Computed values

B3LYP-D4/C-PCM with 12 explicit outer waters run on [IrCl(OH)(H2O)4]⁺(aq), octahedral, S = 0 finished: average first-shell Ir–Cl distance = 2.361 angstrom, Ir–O(H) bond length (avg.) = 2.041 angstrom, average Ir–OH₂ bond length = 2.087 angstrom, total number of HBs donated to the outer solvating waters = 9, number of HOH···solute hydrogen bonds from the outer waters = 5